First-principles data

2H-WS₂ [P6₃/mmc, #194], point defect Fe_{W} by r²SCAN+rVV10 with HSE06 band edges (remark: less sure for a partly filled d or f shell; a charge may not be stable; this method missed its lab check) → transition level above valence band (+1/0) 0.10 eV, transition level below conduction band (+1/0) 1.48 eV, transition level above valence band (-1/-2) 1.35 eV, transition level below conduction band (-1/-2) 0.23 eV, transition level above valence band (-2/-3) 1.54 eV, transition level below conduction band (-2/-3) 0.04 eV
diamond cubic Si [Fd3̄m, #227], Nᵢ–S_{Si} complex, net spin 0 μB at charge +1 and 1 μB at charge 0 by r2SCAN (remark: depends on the cell's size; this method missed its lab check) → transition level above valence band (+1/0) 0.75 eV, transition level below conduction band (+1/0) 0.02 eV
InGaZnO₄ [P2/m, #10], point defect Rh_{Ga}, with its cations ordered, in its lowest form at each charge by HSE06 (remark: not checked against measurements) → transition level above valence band (+2/+1) 0.62 eV, pressure coefficient of the transition level's height above the valence band (+2/+1) -20 meV/GPa, pressure coefficient of the transition level's depth below the conduction band (+2/+1) 43 meV/GPa
substitutional N at the O site in a-InGaZnO with In:Ga:Zn = 2:2:1, at an O site originally bonded to Ga at 1.89 Å, In at 2.08 Å, In at 2.09 Å by HSE06 (remark: a learned potential made the glass; not checked against measurements, and a related check on crystals missed; one site in one model) → transition level above valence band (+1/-1) 2.03 eV
cristobalite-like GeSe₂ [I4̄2d, #122], point defect Ti_{Ge} by DD-RSH-CAM (remark: less sure for a partly filled d or f shell; this method missed its lab check) → transition level above valence band (0/-1) 1.48 eV, transition level below conduction band (0/-1) 1.39 eV
an adatom of Sc on free-standing monolayer 2H-WSe2 by r²SCAN+rVV10 with spin–orbit coupling (remark: the same atoms are lower as another defect; such values missed their lab check) → transition level above valence band (+1/0) 0.75 eV, transition level below conduction band (+1/0) 0.66 eV, transition level relative to the vacuum level (+1/0) -4.34 eV, transition level above valence band (0/-1) 1.89 eV, transition level below conduction band (0/-1) -0.47 eV, transition level relative to the vacuum level (0/-1) -3.20 eV
α-quartz SiO2 [P3221], F on O's site next to a vacancy of Si, in its lowest form at each charge by DD-r²SCAN (remark: not checked against measurements) → transition level above valence band (0/-1) 5.59 eV
H interstitial inside the layer of free-standing monolayer 2H-MoSe₂ by rev-vdW-DF2 (remark: such values missed their lab check) → transition level above valence band (+1/0) 1.01 eV, transition level below conduction band (+1/0) 0.48 eV, transition level relative to the vacuum level (+1/0) -4.52 eV, transition level above valence band (0/-1) 1.72 eV, transition level below conduction band (0/-1) -0.23 eV, transition level relative to the vacuum level (0/-1) -3.81 eV
monoclinic HfO2 [P21/c], Br on O's site, on the O site with 3 Hf neighbours at a mean 2.08 Å, net spin 1 μB at charge +4 and 0 μB at charge +3 by DD-r²SCAN (remark: it has rearranged away from the named sites; one charge is never the lowest (negative U); the host itself traps this carrier about as well) → transition level above valence band (+4/+3) 0.52 eV, transition level below conduction band (+4/+3) 6.06 eV
3C-SiC [F-43m], interstitial Fe by DD-RSH-CAM (remark: a lower state may be missing; less sure for a partly filled d or f shell; a charge may not be stable; this method missed its lab check) → transition level above valence band (+3/+2) 1.24 eV, transition level below conduction band (+3/+2) 1.20 eV, transition level above valence band (+2/+1) 1.45 eV, transition level below conduction band (+2/+1) 0.99 eV, transition level above valence band (+1/0) 1.60 eV, transition level below conduction band (+1/0) 0.85 eV
wurtzite ZnO [P63mc], Li on Zn's site next to a vacancy of Zn, in its lowest form at each charge by DD-r²SCAN (remark: the pair may not be bound; its two charges lie on unlike sites or axes; not checked against measurements) → transition level above valence band (-2/-3) 2.57 eV, pressure coefficient of the transition level's height above the valence band (-2/-3) 6 meV/GPa, pressure coefficient of the transition level's depth below the conduction band (-2/-3) 10 meV/GPa
substitutional N at the O site in a-InGaZnO with In:Ga:Zn = 2:1:2, at an O site originally bonded to Zn at 1.93 Å, Zn at 1.93 Å, In at 2.16 Å, In at 2.22 Å by r2SCAN (remark: a learned potential made the glass; not checked against measurements, and a related check on crystals missed; one site in one model) → transition level above valence band (+1/-1) 0.46 eV
MgO [Fm3̄m, #225], v_{O}–B_{Mg} complex, in its lowest form at each charge by DD-r²SCAN (remark: not checked against measurements) → transition level above valence band (+2/+1) 4.99 eV, pressure coefficient of the transition level's height above the valence band (+2/+1) -14 meV/GPa, pressure coefficient of the transition level's depth below the conduction band (+2/+1) 78 meV/GPa
rhombohedral MoS₂, point defect Mg_{Mo} by r²SCAN+rVV10 with HSE06 band edges (remark: a lower state may be missing) → transition level above valence band (0/-1) 0.30 eV, transition level below conduction band (0/-1) 1.13 eV, transition level above valence band (-1/-2) 0.87 eV, transition level below conduction band (-1/-2) 0.56 eV
ordered Ge₀.₂₅Si₀.₇₅ [P4̄m2, #115], point defect Al_{Ge}, an ordered alloy by HSE06 (remark: may be too deep; this method missed its lab check) → transition level above valence band (0/-1) 0.18 eV, transition level below conduction band (0/-1) 0.74 eV
Ga interstitial embedded within the layer of free-standing monolayer GaSe by dielectric-dependent range-separated hybrid r²SCAN (remark: the same atoms are lower as another defect; such values missed their lab check) → transition level above valence band (+1/0) 1.99 eV, transition level below conduction band (+1/0) 1.75 eV, transition level relative to the vacuum level (+1/0) -4.80 eV, transition level above valence band (0/-1) 2.39 eV, transition level below conduction band (0/-1) 1.35 eV, transition level relative to the vacuum level (0/-1) -4.41 eV
P on Se's site in free-standing monolayer SnSe (puckered) by HSE06 (remark: a shallow level, mostly set by the cell's size; depends on the cell's size; such values missed their lab check) → transition level above valence band (0/-1) 0.33 eV, transition level below conduction band (0/-1) 1.27 eV, transition level relative to the vacuum level (0/-1) -4.45 eV
β-Si3N4 [P63/m], interstitial Fe, net spin 2 μB at charge -2 and 1 μB at charge -3 by HISS (remark: the same atoms are lower as another defect; may be a broken-symmetry spin state; this method missed its lab check) → transition level above valence band (-2/-3) 6.36 eV, transition level below conduction band (-2/-3) 0.26 eV
O on Sn's site in free-standing monolayer SnO by HSE06 (remark: the same atoms are lower as another defect; such values missed their lab check) → transition level above valence band (-1/-2) 2.00 eV, transition level below conduction band (-1/-2) 1.99 eV, transition level relative to the vacuum level (-1/-2) -4.10 eV
free-standing 2H-MoTe₂ monolayer with an adsorbed Bi atom by HSE06 (remark: such values missed their lab check) → transition level above valence band (+1/0) 0.37 eV, transition level below conduction band (+1/0) 1.20 eV, transition level relative to the vacuum level (+1/0) -4.84 eV
HfZrO4 [P-1], interstitial W, an ordered alloy by HSE06 (remark: a lower state may be missing; spin-orbit coupling matters here, and is left out; less sure for a partly filled d or f shell; an unsure finite-size correction; the host's gap may be too narrow; this method missed its lab check) → transition level above valence band (+6/+5) 1.05 eV, transition level below conduction band (+6/+5) 4.39 eV
monoclinic Ga₂O₃, vanadium on the gallium site, on the 4i site with 6 O neighbours at a mean 2.00 Å by r²SCAN with HSE06 band edges (remark: less sure for a partly filled d or f shell; the host's gap may be too narrow; this method missed its lab check) → transition level above valence band (+2/+1) 1.43 eV, transition level below conduction band (+2/+1) 2.76 eV, transition level above valence band (+1/0) 2.71 eV, transition level below conduction band (+1/0) 1.48 eV
α-GaN, point defect Si_{N}, net spin 1 μB at charge +2 and 2 μB at charge +1, in a metastable form at charge +1 by r2SCAN (remark: it has rearranged away from the named sites; one charge is never the lowest (negative U); the same atoms are lower as another defect; this method missed its lab check) → transition level above valence band (+2/+1) 1.77 eV, transition level below conduction band (+2/+1) 0.59 eV; vs measured: GaN (P63mc): defect level below the conduction band = 30.4 meV, or 0.0304 eV (for Si, donor, from 1s-2p transition at zero field, magneto-optical absorption)
w-InN, point defect Zn_{In} by HSE06 (remark: an unsure finite-size correction; this method missed its lab check) → transition level above valence band (0/-1) 0.28 eV, transition level below conduction band (0/-1) 0.40 eV